First-principles data

crystal  space group  functional  remark  highest phonon wavenumber at q = 0 (without LO–TO splitting) [cm-1]
MoRh2Ti3  P-3m1  PET-OMat-S (machine-learned potential)  without LO-TO splitting  260
TaRh2Ni  I4/mmm  DFT-PBEsol  without LO-TO splitting  213